Compound, Space group, Method, Lowest optical phonon at the zone centre (negative if imaginary) [cm⁻¹]
ordered Sn₀.₁₂₅Ge₀.₈₇₅, "P4̄m2, tetragonal", HSE12, 60.72